- Bi2Sb2Se3Te3 (Cm, no. 8), two-dimensional crystal, 1L: SevenNet-l3i5+D3(BJ) (machine-learned potential) cleaving energy 0.43 J/m^2
- WMoSe3Te (C2/m), sheet, 2 layers: r²SCAN+D3(BJ) cleaving energy 0.46 J/m^2